Computed values

According to RPBE ΔSCF on r2SCAN+rVV10 geometries, a surface Cu atom (bonded to 9 Cu, and to W of the adsorbate; 0.2 Å below the adsorbate-free surface's top heavy atom) beside intact adsorbed WCl5 on clean Cu(111) surface (adsorbed at a surface density of 1.14 × 10¹⁴ per cm²) (remark: its lab check passed, but had no case like this; may be in another magnetic state) has a core-level Cu 2p3/2 binding energy (from the Fermi level, calibrated to one measured line) of 932.58 eV and a core-level Cu 2p3/2 binding-energy shift (relative to the substrate's own line) of -0.23 eV.